First-principles data

vitreous HfO$_2$, reaction Hf-O + HF → Hf-F + H-O of one molecule with one Hf-O bond, state: product, site: one 2.08 Å bond selected for low TS energy, attacked Hf neighbours: 6 O, leaving O neighbours: 3 Hf, angles to the bond at O: 106°, 147° by r2SCAN+rVV10 (remark: a learned potential made the glass; other bonds change too; the molecule falls apart with no barrier; the attacked bond doesn't fully break) -> attacked-Hf Bader charge 2.69 e, leaving O Bader charge -1.33 e, Bader charge q of the F from the incoming molecule -0.75 e, q$_{Bader}$(transferred H) 0.64 e
vitreous Hf$_2$Si$_2$O$_5$N$_2$, reaction Hf-O + H2O → Hf-OH + H-O of one molecule with one Hf-O bond, at one 1.96 Å bond picked for a low product, with the attacked Hf bonded to 6 O, and the leaving O to 2 Hf at an angle of 147° to the bond, in the product by r2SCAN+rVV10 (remark: a learned potential made the glass; other bonds change too; the attacked bond doesn't fully break) -> attacked-Hf Bader charge 2.70 e, leaving O Bader charge -1.32 e, Bader charge q of the O from the incoming molecule -1.34 e, q$_{Bader}$(transferred H) 0.65 e